DFT results

Crystal, System, Functional, Remark, Result
the reaction Ru(CH2CHCHCH2)(PhEt)* → Ru(CH2CHCHCH)(PhEt)* + H* on Ru(10-15) precovered with 1.2 PhEt per nm², "1.69 nm² cell, PhEt: ethylbenzene", RPBE//rev-vdW-DF2, -, apparent activation energy relative to the gas-phase reactant -1.24 eV
SiHCl₃(a) → SiCl₃(a) + H(a) on Si-terminated NiSi₂(111) predosed to a coverage of 8.7 Cl atoms/nm², 1.15 nm² cell, optB88-vdW//rev-vdW-DF2, "the same calculation in rev-vdW-DF2 missed its lab check on clean surfaces' barriers; the barrier may be too high, as the path starts above the reactants' lowest state; the surface itself rearranges; the layer rearranges into a higher form than its reference, and a lower one may exist", apparent activation energy relative to the gas-phase reactant 2.23 eV
Rh(acac)3(ads) → Rh(acac)2(ads) + acac(ads) on acac-precovered Rh(211) (1.1 acac/nm²), "1.78 nm² cell, acac: acetylacetonate", rev-vdW-DF2, this method missed its lab check on clean surfaces' barriers; any barrier to entering the layer is left out; DFT didn't follow the whole path, apparent activation energy relative to the gas-phase reactant -1.30 eV
reaction Ti(N(CH3)2)4* → Ti(N(CH3)2)3* + N(CH3)2* on Si-terminated C54-TiSi2(111) precovered with 8.8 Si per nm², 1.82 nm² cell, RPBE//rev-vdW-DF2, "the barrier may be far too high, as the path may not begin at the reactant's lowest pose; the search may have missed a lower arrangement of the layer", apparent activation energy relative to the gas-phase reactant 1.16 eV
the reaction WOCl4* → WCl4* + O* on Si-terminated tetragonal WSi2(112) precovered with 7.2 H per nm², 1.24 nm² cell, RPBE//rev-vdW-DF2, "the layer rearranges into a higher form than its reference, and a lower one may exist; any barrier to entering the layer is left out; DFT didn't follow the whole path", apparent activation energy relative to the gas-phase reactant 1.35 eV
reaction Mo(PhEt)2* → Mo(PhEt)* + PhEt* on Mo(321) precovered with 9.0 NH per nm², "1.67 nm² cell, PhEt: ethylbenzene", RPBE//rev-vdW-DF2, "the saddle has no imaginary mode on a rigid slab; the layer rearranges into a higher form than its reference, and a lower one may exist; the search may have missed a lower arrangement of the layer; getting through the layer probably has a higher barrier", apparent activation energy relative to the gas-phase reactant 2.79 eV
the reaction SiH3N(CH3)2* → N(CH3)2* + SiH3* on Si-terminated CoSi2(111) precovered with 1.8 PF3 per nm², 1.12 nm² cell, RPBE//rev-vdW-DF2, a lower path may have been missed; any barrier to entering the layer is left out, apparent activation energy relative to the gas-phase reactant 0.74 eV
Cl elimination from adsorbed Al(CH₃)₂Cl to adsorbed Al(CH₃)₂ on Al-terminated Al₃Ta(110) already carrying 8.6 Cl/nm², 1.4 nm² cell, r²SCAN+rVV10//rev-vdW-DF2, "the same calculation in rev-vdW-DF2 missed its lab check on clean surfaces' barriers; the layer has a lower arrangement that the search missed; the surface itself rearranges; the layer rearranges into a higher form than its reference, and a lower one may exist; may include a further rebuilding of the surface", apparent activation energy relative to the gas-phase reactant 1.74 eV
Si₃H₈* → SiH₃SiH₂SiH₂* + H* on Ni/Si-terminated NiSi(111) with 2.6 preadsorbed PF₃ per nm², 1.16 nm² cell, optB88-vdW//rev-vdW-DF2, the same calculation in rev-vdW-DF2 missed its lab check on clean surfaces' barriers; any barrier to entering the layer is left out, apparent activation energy relative to the gas-phase reactant -0.28 eV
reaction Co(acac)3* → Co(CH3C(O)CHC(CH2)O)(acac)2* + H* on Co/Si-terminated CoSi(100) precovered with 1.3 acac per nm², "1.56 nm² cell, acac: acetylacetonate", RPBE//rev-vdW-DF2, any barrier to entering the layer is left out, apparent activation energy relative to the gas-phase reactant 3.78 eV
Si₂H₆* → 2SiH₃* step on Si-terminated TaSi₂(10-12) + 9.2 Cl/nm², 1.53 nm² cell, optB88-vdW//rev-vdW-DF2, "the same calculation in rev-vdW-DF2 missed its lab check on clean surfaces' barriers; the layer has a lower arrangement that the search missed; the surface itself rearranges; counts from the reactant's rearranged layer; the top may be too high, as its layer is in a higher form than the reactant's; may include a further rebuilding of the surface; the layer is metastable; only an estimate, as no saddle converged", apparent activation energy relative to the gas-phase reactant 2.54 eV
"RhCl(CO)₂* → Rh(CO)₂* + Cl* on Si-terminated RhSi(011) (MnP type, b < a < c) with 20.2 Rh nm⁻² preadsorbed", 1.58 nm² cell, optB88-vdW//rev-vdW-DF2, the same calculation in rev-vdW-DF2 missed its lab check on clean surfaces' barriers; the surface itself rearranges, apparent activation energy relative to the gas-phase reactant -4.75 eV
Ir(acac)(CO)₂(a) → Ir(CH₃C(O)CC(CH₃)O)(CO)₂(a) + H(a) over Ir(211) with 7.7 nm⁻² of preadsorbed NH, "1.82 nm² cell, acac: acetylacetonate", RPBE//rev-vdW-DF2, "the barrier may be far too high, as the path may not begin at the reactant's lowest pose", "apparent activation energy relative to the gas-phase reactant 1.61 eV; transition-state energy relative to that on the clean surface, both referenced to the gas phase 2.65 eV"
reaction Pt(CH2CHCH2)2* → Pt(CH2CHCH2)* + CH2CHCH2* on Si-terminated PtSi(011) (axes b < a < c) precovered with 15.8 Si per nm², 1.58 nm² cell, RPBE//rev-vdW-DF2, "the barrier may be far too high, as the path may not begin at the reactant's lowest pose; the surface itself rearranges; the search may have missed a lower arrangement of the layer", apparent activation energy relative to the gas-phase reactant -0.73 eV
the reaction Ni(CO)4* → Ni(CO)3* + CO* on Ni-terminated δ-Ni2Si(100) (axes b < a < c) precovered with 13.4 Si per nm², 1.05 nm² cell, RPBE//rev-vdW-DF2, -, apparent activation energy relative to the gas-phase reactant 0.81 eV
"Si₂H₆* → SiH₃SiH₂* + H* on a RuSi(110) slab (CsCl type, Ru/Si-terminated) with a preadsorbed Si coverage of 14.4 nm⁻²", 0.97 nm² cell, RPBE//rev-vdW-DF2, -, apparent activation energy relative to the gas-phase reactant 1.03 eV
reaction SiCl₄* → SiCl₃* + Cl* on Si-terminated NbSi₂(10-12) precovered with 6.5 CH₃ per nm², 1.53 nm² cell, RPBE//rev-vdW-DF2, "the barrier may be too high, as the path starts above the reactants' lowest state; the surface itself rearranges; may include a further rebuilding of the surface; the barrier may be too low, as DFT didn't follow the whole path", apparent activation energy relative to the gas-phase reactant 2.16 eV
the reaction SiCl4* → SiCl3* + Cl* on Si-terminated Mo3Si(110) precovered with 3.0 CO per nm², 1.35 nm² cell, RPBE//rev-vdW-DF2, any barrier to entering the layer is left out; DFT didn't follow the whole path, apparent activation energy relative to the gas-phase reactant 1.00 eV
the reaction Cu(hfac)(cod)* → Cu(cyclo[CH2CH2CHCHCH2CHCHCH])(hfac)* + H* on Al-terminated θ-CuAl2(001) precovered with 13.7 H per nm², "1.83 nm² cell, cod: 1,5-cyclooctadiene, hfac: hexafluoroacetylacetonate", RPBE//rev-vdW-DF2, "the surface itself rearranges; the layer rearranges into a higher form than its reference, and a lower one may exist; may include a further rebuilding of the surface; any barrier to entering the layer is left out", apparent activation energy relative to the gas-phase reactant 1.55 eV
the reaction Al(CH3)2Cl* → Al(CH3)2* + Cl* on Al/Ni-terminated NiAl(110) precovered with 2.4 acac per nm², "1.64 nm² cell, acac: acetylacetonate", RPBE//rev-vdW-DF2, the saddle has no imaginary mode on a rigid slab, apparent activation energy relative to the gas-phase reactant 0.62 eV
reaction Ti(N(CH3)2)2Cl2* → Ti(N(CH3)2)2Cl* + Cl* on Al-terminated Al3Ti(110) precovered with 8.6 C per nm², 1.4 nm² cell, RPBE//rev-vdW-DF2, "the layer has a lower arrangement that the search missed; the barrier may be too high, as the path starts above the reactants' lowest state; the surface itself rearranges; counts from the reactant's rearranged layer; may include a further rebuilding of the surface; the barrier may be too low, as DFT didn't follow the whole path", "apparent activation energy relative to the gas-phase reactant -1.24 eV; transition-state energy relative to that on the clean surface, both referenced to the gas phase -1.47 eV"
reaction RuCp2* → Ru(Cp)* + (Cp)* on Al-terminated RuAl(100) precovered with 6.2 CH3 per nm², 1.61 nm² cell, RPBE//rev-vdW-DF2, the saddle has no imaginary mode on a rigid slab; a lower path may have been missed; DFT didn't follow the whole path, apparent activation energy relative to the gas-phase reactant 3.62 eV
decomposition of Al(CH₃)₃* to Al(CH₃)₂* + CH₃* on F-covered Al/Ir-terminated IrAl(110) at 9.8 F/nm², 1.02 nm² cell, optB88-vdW//rev-vdW-DF2, "the same calculation in rev-vdW-DF2 missed its lab check on clean surfaces' barriers; the layer has a lower arrangement that the search missed; the surface itself rearranges; the layer rearranges into a higher form than its reference, and a lower one may exist; the search may have missed a lower arrangement of the layer; may include a further rebuilding of the surface; an earlier saddle may be higher", apparent activation energy relative to the gas-phase reactant -2.27 eV